Simulation summary

We ran ωB97M-V/C-PCM//B3LYP-D4 on Si–O bond cleavage in the low-k organosilicate cluster model Si(CH3)2(OH)–OSiH3 by HF with HCl in aqueous solution (3 extra explicit H2O, [preassociated etchant] = 1 M, associative mechanism) (remark: this method missed its lab check; the change with temperature is unreliable) and found that its log₁₀(k_TST/s⁻¹) per bond (80 °C, [preassociated etchant] = 1 M) is 1.8.
We ran ωB97M-V/C-PCM//B3LYP-D4 on Si–Si bond rupture in aqueous medium with HF2⁻ as the etching species (silicon represented by the cluster SiF3–SiH2SiH3) (extra explicit waters: 3, etchant: 1 M, mechanism: associative) (remark: this method missed its lab check; the change with temperature is unreliable) and found that its log10 of the reaction rate per bond in 1/s from the Eyring equation at 80 °C with 1 M etchant is 4.0.
When the aqueous cleavage of the Ge-Si bond of Ge(OH)-Si at a corner of a ten-atom cage cut from silicon and capped with H, as on a (111) face, with Si elsewhere (a cluster model of SiGe) by HF (direct mechanism with no adduct intermediate, 3 additional explicit waters, etchant concentration 1 mol/L) is calculated with r²SCAN-D4/SMD//B3LYP-D4 (remark: this method missed its lab check; the change with temperature is unreliable; ωB97M-V's barriers for Ge and SiGe are far above those from measured etch rates), the log10 of the reaction rate per bond in 1/s from the Eyring equation at 80 °C with 1 M etchant is -10.3.
We ran PBE0-D3(BJ)/SMD//B3LYP-D4 on the aqueous cleavage of the Si-C bond of Si(OH)2-CH2 in the ring Si(OH)2CH2(SiH2CH2) (a cluster model of SiC or SiCO) by acid hydrolysis with H3O⁺ (direct mechanism with no adduct intermediate, 3 additional explicit waters, etchant concentration 1 mol/L) (remark: this method missed its lab check; the change with temperature is unreliable; probably too high, as the hydronium must stay beside the bond) and found that its log10 of the reaction rate per bond in 1/s from the Eyring equation at 80 °C with 1 M etchant is -4.6 and its log10 of the reaction rate per bond in 1/s from the Eyring equation at 160 °C with 1 M etchant is -3.2.
We ran r²SCAN-D4/SMD//B3LYP-D4 on Si–O bond cleavage in SiF3-OSiH3 (a cluster model of SiO2) by aqueous F⁻ in the presence of NH4⁺ (3 extra explicit H2O, [preassociated etchant] = 1 M, associative mechanism) (remark: this method missed its lab check; the change with temperature is unreliable) and found that its log₁₀(k_TST/s⁻¹) per bond (80 °C, [preassociated etchant] = 1 M) is 8.3.
When acid hydrolysis of the Si–N bond in the silicon nitride cluster model Si(NH2)2(OH)-NHSiH3 by H3O⁺ in aqueous solution (1 explicit waters beyond the reactants, c(etchant) = 1 mol/L, associative) is calculated with PBE0-D3(BJ)/SMD//B3LYP-D4 (remark: this method missed its lab check; the change with temperature is unreliable; probably overstates the barrier, as another protonated group would leave first; with so few waters the barrier may be far off; ωB97M-V's Si-N barriers are far below those from measured etch rates), the log10 of the reaction rate per bond in 1/s from the Eyring equation at 80 °C with 1 M etchant is -0.3 and the log10 of the reaction rate per bond in 1/s from the Eyring equation at 160 °C with 1 M etchant is 1.8.
When the aqueous cleavage of the Si-O bond of Si(CF3)(OH)2-OSiH3 (a cluster model of a low-k film or a silane's monolayer) by OH⁻ (extra explicit waters: 3, etchant: 1 M, mechanism: associative) is calculated with r²SCAN-D4/SMD//B3LYP-D4 (remark: this method missed its lab check; the change with temperature is unreliable), the log10 of the reaction rate per bond in 1/s from the Eyring equation at 80 °C with 1 M etchant is 5.5.
We ran LC-ωPBE-D3(BJ)/SMD//B3LYP-D4 on the wet-etch step in which H3PO4 in water breaks the Ge-O bond of the GeO2 cluster model Ge(OH)3-OGe(OH)3 (1 explicit waters beyond the reactants, c(etchant) = 1 mol/L, associative) (remark: this method missed its lab check; the change with temperature is unreliable) and found that its log10 of the reaction rate per bond in 1/s from the Eyring equation at 80 °C with 1 M etchant is 6.2 and its log10 of the reaction rate per bond in 1/s from the Eyring equation at 160 °C with 1 M etchant is 5.4.
We ran LC-ωPBE-D3(BJ)/SMD//B3LYP-D4 on Si-C bond rupture in the SiF3-CH2OH model cluster by OH⁻(aq), representing a pristine or plasma-processed low-k film (extra explicit waters: 3, etchant: 1 M, mechanism: associative) (remark: this method missed its lab check; the change with temperature is unreliable) and found that its log10 of the reaction rate per bond in 1/s from the Eyring equation at 80 °C with 1 M etchant is -7.7.
When the aqueous acid etch step on an oxidized Sn nitride surface (cluster Sn(OH)3-NHSn(OH)3, Sn-N bond hydrolyzed with H3O⁺) (hydrolysis reaction, 3 additional explicit waters, etchant concentration 1 mol/L) is calculated with ωB97M-V/C-PCM//B3LYP-D4 (remark: this method missed its lab check; the change with temperature is unreliable; rough, as its top isn't a saddle; the metal has fewer neighbors than in many solids, so may react far more easily than its film; the metal may hold too few waters; ωB97M-V's barriers on metals are below measured ones; forms with a further bridge, which can be much lower, were left out), the log10 of the reaction rate per bond in 1/s from the Eyring equation at 80 °C with 1 M etchant is 2.4 and the log10 of the reaction rate per bond in 1/s from the Eyring equation at 160 °C with 1 M etchant is 4.2.
We ran PBE0-D3(BJ)/SMD//B3LYP-D4 on the aqueous cleavage of the Ge-Si bond of GeH2(SiH3)-SiH3 (a cluster model of SiGe) by HF (6 further explicit waters, etchant at 1 mol/L, direct path with no adduct) (remark: this method missed its lab check; the change with temperature is unreliable; ωB97M-V's barriers for Ge and SiGe are far above those from measured etch rates) and found that its log10 of the reaction rate per bond in 1/s from the Eyring equation at 80 °C with 1 M etchant is -13.8.
We ran DLPNO-CCSD(T)/CBS//B3LYP-D4 plus ωB97M-V/SMD solvation on Si–Si bond rupture in aqueous medium with HF2⁻ as the etching species (silicon represented by the cluster Si(OH)3–SiH2F) (extra explicit waters: 3, etchant: 1 M, mechanism: associative) (remark: this method missed its lab check; the change with temperature is unreliable) and found that its log10 of the reaction rate per bond in 1/s from the Eyring equation at 80 °C with 1 M etchant is 1.4.
When the wet-etch step in which H3PO4 in water breaks the Si-N bond of the SiBN cluster model SiF3-NHBH2 (extra explicit waters: 3, etchant: 1 M, mechanism: associative) is calculated with r²SCAN-D4/SMD//B3LYP-D4 (remark: this method missed its lab check; the change with temperature is unreliable; ωB97M-V's Si-N barriers are far below those from measured etch rates), the log10 of the reaction rate per bond in 1/s from the Eyring equation at 80 °C with 1 M etchant is 3.7 and the log10 of the reaction rate per bond in 1/s from the Eyring equation at 160 °C with 1 M etchant is 3.5.
We ran DLPNO-CCSD(T)/CBS//B3LYP-D4 plus ωB97M-V/SMD solvation on Si–O bond cleavage in Si(OH)F2-OH by H2O in the aqueous phase (+3 explicit H2O, pure H2O, associative) (remark: this method missed its lab check; the change with temperature is unreliable) and found that its log10 of the Eyring rate constant per bond (s⁻¹) in pure water at 80 °C is 5.7 and its log10 of the Eyring rate constant per bond (s⁻¹) in pure water at 160 °C is 5.3.
When the wet-etch step in which H3PO4 in water breaks the Si-O bond of the SiO2 cluster model SiF3-OSiH3 (extra explicit waters: 6, etchant: 1 M, mechanism: associative) is calculated with r²SCAN-D4/SMD//B3LYP-D4 (remark: this method missed its lab check; the change with temperature is unreliable), the log10 of the reaction rate per bond in 1/s from the Eyring equation at 80 °C with 1 M etchant is 5.4 and the log10 of the reaction rate per bond in 1/s from the Eyring equation at 160 °C with 1 M etchant is 4.7.
When the Si-N bond-breaking reaction in wet etching of silicon nitride by aqueous H3PO4 plus H3O⁺ (cluster model Si(NHSiH3)2(NH2)-NH2) (3 extra explicit H2O, [preassociated etchant] = 1 M, associative mechanism) is calculated with r²SCAN-D4/SMD//B3LYP-D4 (remark: this method missed its lab check; the change with temperature is unreliable; ωB97M-V's Si-N barriers are far below those from measured etch rates), the log₁₀(k_TST/s⁻¹) per bond (80 °C, [preassociated etchant] = 1 M) is 9.1 and the log₁₀(k_TST/s⁻¹) per bond (160 °C, [preassociated etchant] = 1 M) is 10.0.
We ran ωB97M-V/C-PCM//B3LYP-D4 on the aqueous cleavage of the Si-O bond of Si(NH2)3-OSiH3 (a cluster model of silicon oxynitride) by H2F3⁻ (3 further explicit waters, etchant at 1 mol/L, associative path) (remark: this method missed its lab check; the change with temperature is unreliable; probably overstates the barrier, as another protonated group would leave first) and found that its log10 of the reaction rate per bond in 1/s from the Eyring equation at 80 °C with 1 M etchant is 1.4.
When Zr–O bond cleavage in Zr(OH)3-OZr(OH)3 (ZrO2 cluster model) by HF2⁻ and NH4⁺ in aqueous solution (3 extra explicit H2O, [preassociated etchant] = 1 M, via initial coordination of the entering group to the metal) is calculated with ωB97M-V/C-PCM//B3LYP-D4 (remark: this method missed its lab check; the change with temperature is unreliable; the metal has fewer neighbors than in many solids, so may react far more easily than its film; the metal may hold too few waters; ωB97M-V's barriers on metals are below measured ones; forms with a further bridge, which can be much lower, were left out), the log₁₀(k_TST/s⁻¹) per bond (80 °C, [preassociated etchant] = 1 M) is 3.6.
When the wet-etch step in which HCl in water breaks the Zn-S bond of the ZnS cluster model Zn(OH)(H2O)2-SH (3 extra explicit H2O, [preassociated etchant] = 1 M, via initial coordination of the entering group to the metal) is calculated with r²SCAN-D4/SMD//B3LYP-D4 (remark: this method missed its lab check; the change with temperature is unreliable; the metal has fewer neighbors than in many solids, so may react far more easily than its film; the metal may hold too few waters; ωB97M-V's barriers on metals are below measured ones), the log₁₀(k_TST/s⁻¹) per bond (80 °C, [preassociated etchant] = 1 M) is 3.4.
When the breaking of the Si-O bond in a cluster model of SiO2, SiF3-OSiH3, on reaction with HF2⁻ in the aqueous phase (extra explicit waters: 3, etchant: 1 M, mechanism: associative) is calculated with PBE0-D3(BJ)/SMD//B3LYP-D4 (remark: this method missed its lab check; the change with temperature is unreliable), the log10 of the reaction rate per bond in 1/s from the Eyring equation at 80 °C with 1 M etchant is 7.7.
We ran LC-ωPBE-D3(BJ)/SMD//B3LYP-D4 on low-k OSG Si-O scission by HF2⁻(aq) with NH4⁺(aq) (cluster model Si(CH3)2(OH)-OSi(OH)3) (3 extra explicit H2O, [preassociated etchant] = 1 M, associative mechanism) (remark: this method missed its lab check; the change with temperature is unreliable) and found that its log₁₀(k_TST/s⁻¹) per bond (80 °C, [preassociated etchant] = 1 M) is 0.3.
When Si–Ge bond oxidation in SiH2(OH)-GeH3 (SiGe model cluster) by aqueous ClO⁻ (3 additional explicit water molecules, 1 M etchant, single-step oxidation) is calculated with r²SCAN-D4/SMD//B3LYP-D4 (remark: this method missed its lab check; the change with temperature is unreliable; only the oxidant's O transfer was searched, and its Cl transfer may be much faster; ωB97M-V's barriers for Ge and SiGe are far above those from measured etch rates), the log10 of the reaction rate per bond in 1/s from the Eyring equation at 80 °C with 1 M etchant is 6.6.
We ran r²SCAN-D4/SMD//B3LYP-D4 on the aqueous oxidation of the Ge-Ge bond of GeH3-GeH3 (a cluster model of germanium) by peracetic acid with HF (3 additional explicit water molecules, 1 M preassociated etchant, single-step oxidation) (remark: this method missed its lab check; the change with temperature is unreliable; B3LYP-D4 and ωB97M-V disagree, so the saddle may be misplaced; ωB97M-V's barriers for Ge and SiGe are far above those from measured etch rates) and found that its log₁₀(k_TST/s⁻¹) per bond (80 °C, [preassociated etchant] = 1 M) is -2.6.
When the Si–H hydrolysis step for Si(SiH3)2F-H in water, facilitated by NH3 (silicon cluster model) (extra explicit waters: 3, etchant: 1 M, mechanism: associative) is calculated with ωB97M-V/C-PCM//B3LYP-D4 (remark: this method missed its lab check; the change with temperature is unreliable), the log10 of the reaction rate per bond in 1/s from the Eyring equation at 80 °C with 1 M etchant is 2.7.
When the reaction Si(OH)3-SiH2BH3⁻ + OH⁻ in water that cleaves the Si-Si bond (cluster model of B-doped silicon) (extra explicit waters: 3, etchant: 1 M, mechanism: associative) is calculated with r²SCAN-D4/SMD//B3LYP-D4 (remark: this method missed its lab check; the change with temperature is unreliable; continuum solvation is poor at so high a charge), the log10 of the reaction rate per bond in 1/s from the Eyring equation at 80 °C with 1 M etchant is -0.4.
When the breaking of the Si-O bond in a cluster model of SiGe, SiH2(GeH3)-OH, on reaction with HF2⁻ in the aqueous phase (extra explicit waters: 3, etchant: 1 M, mechanism: associative) is calculated with r²SCAN-D4/SMD//B3LYP-D4 (remark: this method missed its lab check; the change with temperature is unreliable; rough, as its top isn't a saddle), the log10 of the reaction rate per bond in 1/s from the Eyring equation at 80 °C with 1 M etchant is 4.5.
We ran ωB97M-V/C-PCM//B3LYP-D4 on the antimony-doped silicon cluster model SiF3–SbH2 undergoing Si–Sb bond cleavage by HF2⁻ (aq) (extra explicit waters: 3, etchant: 1 M, mechanism: associative) (remark: this method missed its lab check; the change with temperature is unreliable) and found that its log10 of the reaction rate per bond in 1/s from the Eyring equation at 80 °C with 1 M etchant is 7.3.
When the aqueous cleavage of the Sc-N bond of Sc(OH)2(H2O)-NHSc(OH)2(H2O) (a cluster model of ScN) by HF (3 further explicit waters, etchant at 1 mol/L, a path on which the metal first binds the new group) is calculated with LC-ωPBE-D3(BJ)/SMD//B3LYP-D4 (remark: this method missed its lab check; the change with temperature is unreliable; the metal has fewer neighbors than in many solids, so may react far more easily than its film; the metal may hold too few waters; ωB97M-V's barriers on metals are below measured ones; forms with a further bridge, which can be much lower, were left out), the log10 of the reaction rate per bond in 1/s from the Eyring equation at 80 °C with 1 M etchant is 4.3.
When F⁻-induced Ge–O bond scission in the SiGe model cluster GeH2(SiH3)-OH in water (extra explicit waters: 3, etchant: 1 M, mechanism: associative) is calculated with ωB97M-V/C-PCM//B3LYP-D4 (remark: this method missed its lab check; rough, as its top isn't a saddle), the log10 of the reaction rate per bond in 1/s from the Eyring equation at 25 °C with 1 M etchant is -2.8.